## TaTi3Si3Ge in Pmm2, In substituting for Ge, 1 in 4
DFT (r2SCAN) results
density of states within about 0.4 eV of the Fermi level: 0.538 states/eV per atom

## SnSi2Ge3 in No. 156, antimony substitutional on germanium (next to 1 Ge and 3 Sn), 1 out of 12
DFT (PBE) results
remark: doubtful
density of states within about 0.4 eV of the Fermi level: 0.176 states/eV per atom

## GeSiCSn in No. 156, boron substitutional on carbon, doped with 25% boron, biaxially strained by -3% in the ordered crystal's own (0001) plane
DFT (PBE) results
density of states within about 0.4 eV of the Fermi level: 0.103 states/eV per atom

## InGaAsSb in R3m, Se substituting for As, 1 in 7
DFT (LDA) results
density of states within about 0.4 eV of the Fermi level: 0.153 states/eV per atom

## InAlCTe in R3m
DFT (PBEsol) results
density of states within about 0.4 eV of the Fermi level: 0.310 states/eV per atom

## CoAgAl4 in No. 166, gallium substitutional on cobalt, 1 out of 4
DFT (LDA) results
density of states within about 0.4 eV of the Fermi level: 0.440 states/eV per atom

## Ag11CuSn4 in Pmm2, Ge substituting for Sn (site 1 of 4), 25% Ge
DFT (PBE) results
density of states within about 0.4 eV of the Fermi level: 0.257 states/eV per atom

## MnTe in P63/mmc, neutral C interstitial, 32-atom cell
DFT (LDA) results
remark: not the ground state
density of states within about 0.4 eV of the Fermi level: 0.832 states/eV per atom
spin polarisation near the Fermi level: -28.68 %
net spin moment of the cell: 59.31 μB
largest spin moment on one atom: 4.029 μB

## ordered Zr0.5Ti0.5SiGe in No. 3, scandium substitutional on zirconium (next to 6 Ge and 4 Si), 1 out of 4
DFT (PBEsol) results
density of states within about 0.4 eV of the Fermi level: 0.388 states/eV per atom

## HfOs in No. 166, zirconium substitutional on hafnium, +2% biaxial strain in the (111) plane, 1/16 doping
AM05 results
density of states within about 0.4 eV of the Fermi level: 0.166 states/eV per atom

## ZrVC2 in P4/mmm, B substituting for C (next to 4 V and 2 Zr), 1 in 16
DFT (LDA) results
density of states within about 0.4 eV of the Fermi level: 0.412 states/eV per atom

## HfNiSi2 in No. 31, palladium substitutional on nickel, 25% Pd doping
rVV10 results
density of states within about 0.4 eV of the Fermi level: 0.310 states/eV per atom